r2SCAN with spin–orbit coupling gives holes in BaZnCl4 [Pbcn] a Seebeck coefficient (1e+18 cm⁻³ doping, 600 K) of 742 uV/K, a Seebeck coefficient (1e+19 cm⁻³ doping, 600 K) of 544 uV/K, a Seebeck coefficient (1e+20 cm⁻³ doping, 600 K) of 350 uV/K and a Seebeck coefficient (1e+21 cm⁻³ doping, 600 K) of 178 uV/K.

r2SCAN+rVV10 gives BaGeP2 [I-42d] (at a temperature of 600 K) a lattice thermal conductivity along the a axis within a single 100 nm grain of 0.84 W/(m·K), a single-grain lattice thermal conductivity κl (b axis, 100 nm grain) of 0.84 W/(m·K) and a phonon thermal conductivity in the c direction inside one 100 nm grain of 0.54 W/(m·K).

r²SCAN predicts that CuLaOTe [P4/nmm] has a static dielectric constant κ of 19.3.

r2SCAN+rVV10 and r2SCAN gives Ga2MgTe2Se2 [C2] (remark: signs depend on the cell's orientation) a piezoelectric coefficient d34 of 2.1 pC/N and a piezoelectric coefficient d36 of 0.1 pC/N.

HSE06 with spin–orbit coupling gives SnIn2S [I-42d] an electrical conductivity per relaxation time σ/τ of the undoped material at room temperature of 0.019 ×10¹⁸ per Ω m s, an electrical conductivity per relaxation time σ/τ of the undoped material at 600 K of 0.46 ×10¹⁸ per Ω m s and an electrical conductivity per relaxation time σ/τ of the undoped material at 900 K of 1.5 ×10¹⁸ per Ω m s.

r²SCAN gives Tb2BaO4 [Pnma] (at a temperature of 600 K) a size of cubic forces relative to harmonic forces in per cent for classical thermal motion of 22, a percentage contribution of four-phonon processes to the scattering of heat-carrying phonons of 10 and a Wigner coherence term as a percentage of total κL of 19.

HSE06 with spin–orbit coupling predicts that electrons in Na2YbCdSb2 [Pmc21] has a Seebeck coefficient (1e+18 cm⁻³ doping, 600 K) of -550 uV/K, a Seebeck coefficient (1e+19 cm⁻³ doping, 600 K) of -360 uV/K, a Seebeck coefficient (1e+20 cm⁻³ doping, 600 K) of -180 uV/K and a Seebeck coefficient (1e+21 cm⁻³ doping, 600 K) of -74 uV/K.

r2SCAN with spin–orbit coupling predicts that negative charge carriers (e⁻) in InAgBaF6 [P312] has a peak τ-scaled power factor σS²/τ at room temperature of 3.2 ×10¹⁰ W/(m K² s), a peak τ-scaled power factor σS²/τ at 600 K of 8.9 ×10¹⁰ W/(m K² s) and a peak τ-scaled power factor σS²/τ at 900 K of 16 ×10¹⁰ W/(m K² s).

HSE06 with spin–orbit coupling predicts that electrons in MgHgSn2As4 [I-4] has a Seebeck coefficient (1e+18 cm⁻³ doping, 600 K) of -194 uV/K and a Seebeck coefficient (1e+19 cm⁻³ doping, 600 K) of -76 uV/K.

r2SCAN+U predicts that MnCrAsO6 [P42nm] has an E_f of -1.83 eV/atom.

r2SCAN+U gives V2SiO5 [Fddd] (at a temperature of 300 K) a size of cubic forces relative to harmonic forces in per cent for classical thermal motion of 14, a percentage contribution of four-phonon processes to the scattering of heat-carrying phonons of 7 and a Wigner coherence term as a percentage of total κL of 7.

r2SCAN+U gives NiCo2SiO4 [Cm] (at 600 K) a lattice thermal conductivity along the a axis within a single 100 nm grain of 2.5 W/(m·K), a single-grain lattice thermal conductivity κl (b axis, 100 nm grain) of 4.0 W/(m·K) and a phonon thermal conductivity in the c direction inside one 100 nm grain of 2.6 W/(m·K).

r2SCAN+U predicts that MoLaO4 [P4/nbm] has a calculated band gap of 0.70 eV.

r²SCAN predicts that In2SrN2 [P6_3/mmc] (remark: without LO-TO splitting) has an ω_max(Γ) of 499 cm^-1.

r2SCAN+U predicts that FeOF [Pmn21] has a root-mean-square displacement of Fe along one axis at 298 K of 0.069 Å, a root-mean-square displacement of O along one axis at 298 K of 0.080 Å and a root-mean-square displacement of F along one axis at 298 K of 0.094 Å.

HSE06 with spin–orbit coupling gives negative charge carriers (e⁻) in Rb3B12H12Br [R-3m] a (S²σ/τ)_max at T = 900 K subject to abs(S) ≥ 100 μV/K of 14 ×10¹⁰ W/(m K² s).